{"formula": "Ti", "sg": "P6/mmm", "xc": "rSCAN", "mean magnitude of the group velocity on the Fermi surface [10⁵ m/s]": 2.250}
{"formula": "Al₃Ir", "sg": "P-3m1", "xc": "hybrid DFT (HSE06)", "remark": "doubtful", "mean magnitude of the group velocity on the Fermi surface [10⁵ m/s]": 5.684}
{"formula": "IrCsS₂", "sg": "R-3m", "xc": "DFT (r2SCAN)", "mean magnitude of the group velocity on the Fermi surface [10⁵ m/s]": 2.618}
{"formula": "Al₂PtCu", "sg": "Cmmm", "xc": "N12", "remark": "doubtful", "mean magnitude of the group velocity on the Fermi surface [10⁵ m/s]": 10.63}
{"formula": "CuIrW₂", "sg": "Cmmm", "xc": "DFT (PBEsol)", "remark": "doubtful", "mean magnitude of the group velocity on the Fermi surface [10⁵ m/s]": 4.542}
{"formula": "CaY2Ru", "sg": "P4/mmm", "xc": "hybrid DFT (HSE06)", "remark": "doubtful", "mean magnitude of the group velocity on the Fermi surface [10⁵ m/s]": 4.623}
{"formula": "AgCuSr", "sg": "P-6m2", "xc": "DFT-LDA", "remark": "doubtful", "mean magnitude of the group velocity on the Fermi surface [10⁵ m/s]": 6.605}
{"formula": "RuLiZn2", "sg": "Fm-3m", "xc": "DFT-LDA", "remark": "doubtful", "mean magnitude of the group velocity on the Fermi surface [10⁵ m/s]": 5.560}